With PET-OMat-S (machine-learned potential), we obtain for B replacing C (B_C) (next to 3 Cr and 3 Mo) in TaCrMoC3 (space group P3m1) (under +1% of biaxial strain in the (0001) plane, 1 in 12) a substitution energy of -0.77 eV.
Calculations on the (100) surface of tetragonal Fe2As (space group P4/nmm) (5.5 Å film) with r²SCAN (remark: doubtful: it includes the strain energy of another functional's geometry) yield a surface formation energy of 1.18 J/m2.